Computed values

Calculations on orthorhombic tungsten telluride with r2SCANh yield a spin moment of W of 0.00 μB.